First-principles data

Calculations on S substituting for N (next to 6 Ti) in HfTi2N3 [P4/nmm] (1 in 24) with r2SCAN yield an a of 3.100 Å, a lattice parameter c of 13.15 Å, a mean distance between the dopant and its 6 nearest neighbours of 2.365 Å and a lattice volume change on a per-atom basis of 2.146 %.
With r2SCAN, we obtain for InGa2AlAs4 (indium gallium aluminum arsenide) [Pmm2, #25] an a of 4.083 Å, a b lattice parameter of 8.165 Å and a lattice parameter c of 11.58 Å.
With r2SCAN, we obtain for the Sr-Mg-Pt compound SrMg2Pt [R3m, #160] an a of 4.635 Å, a lattice parameter c of 16.99 Å, a mass density of 5.223 g/cm^3, an average nearest-neighbour interatomic distance of 2.836 Å and a minimum nearest-neighbour distance of 2.681 Å.
With r2SCAN, we obtain for Zr-site vanadium (14-fold site) in ZrCoSi2 (zirconium cobalt silicide) [Immm, #71] (substitution level 1/8) an a of 3.864 Å, a b lattice parameter of 8.117 Å, a lattice parameter c of 14.78 Å, a mean distance between the dopant and its 14 nearest neighbours of 3.035 Å and a lattice volume change on a per-atom basis of -0.410 %.
With r2SCAN, we obtain for the point defect Li_Sc in Sc-Ni-Ga compound ScNi2Ga [Fm-3m, #225] (substitution level 1/8) an a of 5.952 Å, a mean distance between the dopant and its 8 nearest neighbours of 2.492 Å and a lattice volume change on a per-atom basis of -1.755 %.
Calculations on SrLaIr4Ge4 (strontium lanthanum iridium germanide) [P4/mmm, #123] with r2SCAN yield an a of 4.203 Å and a lattice parameter c of 10.66 Å.
With r2SCAN, we obtain for the point defect Cd_Cu in CuNO3 [R-3c, #167] (substitution level 1/8) an a of 4.703 Å, a lattice parameter c of 15.95 Å, a mean distance between the dopant and its 6 nearest neighbours of 2.294 Å and a lattice volume change on a per-atom basis of 3.039 %.
Calculations on Au2CuSn4 [C2/m] with r2SCAN yield an a of 12.77 Å, a b lattice parameter of 4.189 Å, a lattice parameter c of 7.064 Å, a mass density of 9.828 g/cm^3, an average nearest-neighbour interatomic distance of 2.699 Å and an angle between the a and c axes of the conventional cell of 123.5 °.
Calculations on Cu2AsCl [P3m1, #156] with r2SCAN yield an a of 3.388 Å, a lattice parameter c of 6.878 Å, a mass density of 5.767 g/cm^3, an average nearest-neighbour interatomic distance of 2.368 Å and a minimum nearest-neighbour distance of 2.257 Å.
With r2SCAN, we obtain for Tl substituting for Al in Sc2AlSi2 [P4/mbm] (1 in 6) an a of 6.644 Å, a lattice parameter c of 3.988 Å, a mean distance between the dopant and its 4 nearest neighbours of 2.755 Å and a lattice volume change on a per-atom basis of 1.591 %.
Calculations on the point defect Rh_Ir (next to 1 Au and 6 La) in La-Ir-Co-Au compound La6Ir2CoAu [R3, #146] (substitution level 1/6) with r2SCAN yield an a of 7.227 Å, a lattice parameter c of 20.05 Å, a mean distance between the dopant and its 7 nearest neighbours of 2.962 Å and a lattice volume change on a per-atom basis of -0.469 %.
Calculations on Te substituting for Zr in BaZrO3 [I4/mcm] (1 in 8) with PBEsol yield an a of 5.911 Å, a lattice parameter c of 8.420 Å, a mean distance between the dopant and its 6 nearest neighbours of 2.160 Å and a lattice volume change on a per-atom basis of 0.945 %.
With r2SCAN, we obtain for the point defect C_N (next to 3 Hf and 3 Nb) in HfNbN2 (hafnium niobium nitride) [P-6m2, #187] (substitution level 1/24) an a of 3.059 Å, a lattice parameter c of 16.50 Å, a mean distance between the dopant and its 6 nearest neighbours of 2.229 Å and a lattice volume change on a per-atom basis of 0.223 %.
Calculations on Ca2CuZn4Ge3 (calcium copper zinc germanide) [P-4m2, #115] with r2SCAN yield an a of 4.115 Å and a lattice parameter c of 10.76 Å.
Calculations on Sr2AgGe2 (strontium silver germanide) [C2/m, #12] with r2SCAN yield an a of 11.50 Å, a b lattice parameter of 4.615 Å, a lattice parameter c of 11.46 Å, a mass density of 5.315 g/cm^3, an average nearest-neighbour interatomic distance of 2.858 Å and an angle between the a and c axes of the conventional cell of 118.3 °.
Calculations on Y3Si2 (yttrium silicide) [P4/mbm, #127] with r2SCAN yield an a of 7.496 Å and a lattice parameter c of 4.244 Å.